Simulation summary

crystal & system & method & result \\
\hline
Al_6 on single-layer MoTe$_{2}$ & energetically preferred 3D or upright adsorption geometry & r2SCAN+rVV10 & d$_{min}$(Al-Al) in the cluster 2.56 Å; d$_{min}$ to surface Te 2.94 Å; net Bader charge of the cluster 0.72 e; net Hirshfeld spin moment of the cluster 0.0 μ_B; E$_{adh}$ (vs. isolated cluster at its as-adsorbed geometry, positive if bound) 2.06 eV \\
Al_5 on single-layer MoSe$_{2}$ & energetically best arrangement flat on the substrate & r2SCAN+rVV10 & d$_{min}$(Al-Al) in the cluster 2.58 Å; d$_{min}$ to surface Se 2.50 Å; net Bader charge of the cluster 1.30 e; net Hirshfeld spin moment of the cluster 0.3 μ_B; E$_{adh}$ (vs. isolated cluster at its as-adsorbed geometry, positive if bound) 1.81 eV \\